First-principles data

According to r2SCAN+rVV10, bis(ethylcyclopentadienyl)ruthenium adsorbed on a full inhibitor layer of benzotriazole (bound by benzotriazole → C6H5N3*; 1.9 per nm²), less one molecule per cell, on bare Ru(0001) surface (1.57 nm² surface unit cell) (remark: not checked against measurements) has a molecular adsorption energy (negative if bound) of -1.41 eV. At the optB88-vdW//r2SCAN+rVV10 level, tris(dimethylamino)silane adsorbed on a-Si$_3$N$_4$ slab terminated by NH$_2$ (4.3 nm⁻²) and NH (4.3 nm⁻²) (1.16 nm² surface unit cell) (remark: not checked against measurements; one patch of a glass that a learned potential made; the reference surface relaxed to a lower form; the slab has a lower form) shows a molecular adsorption energy (negative if bound) of -1.00 eV. At the optB88-vdW//r2SCAN+rVV10 level, MoOCl4 adsorbed on a full inhibitor layer of ethanol (bound by EtOH → C2H5O* + ½ H2; 6.7 per nm²) on bare W(110) surface (1.48 nm² surface unit cell) (remark: not checked against measurements; the adsorbed precursor is ionized, so this holds only at about one per cell) shows a molecular adsorption energy (negative if bound) of -2.17 eV. According to optB88-vdW//r2SCAN+rVV10, Mo(CO)6 adsorbed on amorphous SiO$_2$ surface bearing 4.1 OH groups per nm² (1.45 nm² surface unit cell) (remark: not checked against measurements; one patch of a glass that a learned potential made; the slab has a lower form) has a molecular adsorption energy (negative if bound) of -0.95 eV. At the HSE06-D3(BJ)//r2SCAN+rVV10 level, tetrakis(dimethylamido)molybdenum adsorbed on a full inhibitor layer of bis(dimethylamino)dimethylsilane (bound by SiMe2(NMe2)2 + H* → SiC4H12N* + C2H7N; 1.8 per nm²) on amorphous Al$_2$O$_3$ surface bearing 7.2 OH groups per nm² (1.11 nm² surface unit cell) (remark: not checked against measurements; one patch of a glass that a learned potential made; the slab has a lower form) shows a molecular adsorption energy (negative if bound) of -0.68 eV. According to RPBE//r2SCAN+rVV10, benzenethiol adsorbed on bare TiN(100) (1.16 nm² cell) (remark: not checked against measurements) has a molecular adsorption energy (negative if bound) of 0.31 eV. According to optB88-vdW//r2SCAN+rVV10, tetrakis(dimethylamido)hafnium adsorbed on a full inhibitor layer of hexanethiol (bound by HexSH → C6H13S* + ½ H2; 6.1 per nm²) on bare Cu(111) (1.48 nm² cell) (remark: not checked against measurements) has a molecular adsorption energy (negative if bound) of -0.63 eV.